Computed values

Formula	Symmetry	Case	Functional	Result
tetragonal La₂NbO₅	I4/m, tetragonal	-	HSE06	calculated width of the largest electronic gap close to E_F 2.626 eV; calculated HOMO-LUMO gap 2.626 eV
triclinic MnCl₂Br₂	P1̄, triclinic	Re replacing Mn, substituted fraction x = 1/6	LDA	calculated HOMO-LUMO gap 0.126 eV